Q: What does PBEsol on r2SCAN+rVV10 geometries give for a free-standing (101) film of 3 cation layers cut from polar orthorhombic (Pca21) ZrO2 (polar axis c, bare, faces named by its polarization as cut) (remark: not checked against measurements; the film left that phase as it relaxed, and what it became depends on the search)?
A: The slab energy in excess of the bulk crystal divided by the total area of both surfaces is 1.478 J/m², the energy difference E − Em (m: bulk monoclinic P21/c phase) is 1192.9 meV per cation and the ΔE_vac (P+ surface minus P− surface) is 0.00 eV.

Q: What does r2SCAN on r2SCAN+rVV10 geometries give for a t-Hf0.5Zr0.5O2 (110) slab in vacuum (P42/nmc, 6 cation layers) (hkl for a 3.6 × 3.6 × 5.2 Å cell, Hf/Zr planes alternating, 1 × (O → 2 Cl) per face per 26 Å²) (remark: not checked against measurements; the film left that phase as it relaxed, and what it became depends on the search)?
A: The area-normalized excess energy ΔE/2A (average of both faces, relative to the crystal and free HCl and H2O at 0 K) is 0.935 J/m², the energy with respect to the bulk monoclinic (P21/c) phase and isolated HCl and H2O molecules at 0 K is 369.1 meV per cation, the surface reaction energy for HCl on the bare film, per O swapped for 2 Cl with H2O eliminated (negative if downhill) is -1.613 eV and the absolute difference in E_vac between the top and bottom surfaces is 0.00 eV.